Computed values

r2SCAN gives BiCu6AsTe8 [Amm2, No. 38] a density of states N(E) averaged over approximately EF ± 0.4 eV of 0.464 states/eV per atom and an alloy formation enthalpy from the I-42m parent compounds Cu3AsTe4 and Cu3BiTe4 of 6.868 meV/atom.
MACE-MPA-0 (machine-learned potential) gives the (101) surface of Sc5CoAg4 [P4/mmm] (9.6 Å film) a specific surface energy of 1.20 J/m2.